{"compound": "β-Si3N4(0001) with 6.0 NH2 and 6.0 NH per nm²", "system": "surface N atom (bonded to H and Si, and to Zr of the adsorbate; donating an H bond to N; level with the adsorbate-free surface's top heavy atom) beside the adsorbed product of the step N-Zr(C5H5)(NMe2)2* + NH3 → N-Zr(C5H5)(NH2)(NMe2)* + HNMe2 (earlier: ZrCp(NMe2)3 binds at N-H and loses NMe2 as HNMe2), coverage 0.67 per nm²", "method": "PBEsol ΔSCF on r²SCAN+rVV10 geometries", "remark": "its lab check passed, but had no case like this; the product may have lower forms", "N 1s XPS peak position on a binding-energy scale zeroed at the adsorbate-free surface's vacuum level and calibrated with one measured line [eV]": 400.41, "N 1s chemical shift referenced to the substrate's own N 1s line [eV]": -0.14}
{"compound": "OH-terminated α-cristobalite SiO2(101) bearing 4.9 single Si–OH groups per square nanometer", "system": "N atom (in CHNO; bonded to H and C, and to Si of the surface) of reacted HNCO (turned into CH2NO2 (with OH from the slab, on Si)), coverage 0.61 per nm²", "method": "r²SCAN ΔSCF on r²SCAN+rVV10 geometries", "remark": "its lab check passed, but had no case like this; other products may be lower", "N 1s XPS peak position on a binding-energy scale zeroed at the adsorbate-free surface's vacuum level and calibrated with one measured line [eV]": 405.31}
{"compound": "Ru(0001)-(2×2) with 0.25 ML of O in hcp sites", "system": "N atom (bonded to N and O) of intact adsorbed N2O, coverage 0.99 per nm²", "method": "PBEsol ΔSCF on r²SCAN+rVV10 geometries", "remark": "at best metastable, as a reacted form is lower", "N 1s core-level binding energy (CLBE, Fermi-level reference, aligned to one measured peak) [eV]": 402.69}
{"compound": "monoclinic HfO2(-111) hydroxylated to 2.3 bridged and 2.3 terminal OH groups/nm²", "system": "N atom (in C9H24HfN3; bonded to 2 C and Hf, and to Hf of the surface; one of 2 alike) of the adsorbed product of the step O-H* + Hf(NEtMe)4 → O-Hf(NEtMe)3* + HNEtMe, coverage 0.76 per nm²", "method": "PBEsol ΔSCF on r²SCAN+rVV10 geometries", "remark": "its lab check passed, but had no case like this; the product may have lower forms", "N 1s XPS peak position on a binding-energy scale zeroed at the adsorbate-free surface's vacuum level and calibrated with one measured line [eV]": 403.12}
{"compound": "AlN(10-10), with one F on each top Al and one H on each top N", "system": "surface N atom (bonded to H and 3 Al; 1.6 Å below the surface's top heavy atom; one of 6 alike)", "method": "r²SCAN ΔSCF on r²SCAN+rVV10 geometries", "remark": "its lab check passed, but had no case like this", "E_B(N 1s) (E_vac = 0, calibrated to one experimental line) [eV]": 404.62, "N 1s chemical shift referenced to the substrate's own N 1s line [eV]": 1.18, "N 1s initial-state shift vs. the substrate line [eV]": 0.43, "final-state contribution to the N 1s core-level shift relative to the substrate peak [eV]": 0.75}
{"compound": "clean (0001) surface of cobalt", "system": "N atom (in C6H18N3Si; bonded to 2 C and Si) of reacted SiH(NMe2)3 (split into C6H18N3Si (on Co) and H (on Co)), coverage 1.19 per nm²", "method": "r²SCAN ΔSCF on r²SCAN+rVV10 geometries", "remark": "its lab check passed, but had no case like this; other products may be lower; the hole is probably overscreened in this small cell", "N 1s core-level binding energy (CLBE, Fermi-level reference, aligned to one measured peak) [eV]": 398.44}
{"compound": "(0001)-oriented α-Al2O3 with its surface hydroxylated to 15.3 bridging OH per nm²", "system": "N atom (bonded to 2 C and Zr; accepting an H bond from O; one of 4 alike) of intact adsorbed Zr(NEtMe)4, coverage 0.73 per nm²", "method": "PBEsol ΔSCF on r²SCAN+rVV10 geometries", "remark": "its lab check passed, but had no case like this", "N 1s XPS peak position on a binding-energy scale zeroed at the adsorbate-free surface's vacuum level and calibrated with one measured line [eV]": 402.04}
{"compound": "clean Si(100)-p(2×2) with buckled dimers", "system": "N atom (bonded to 3 C, and to Si of the surface) of intact adsorbed NMe3, coverage 0.85 per nm²", "method": "HSE06 ΔSCF on r²SCAN+rVV10 geometries", "N 1s XPS peak position on a binding-energy scale zeroed at the adsorbate-free surface's vacuum level and calibrated with one measured line [eV]": 406.41}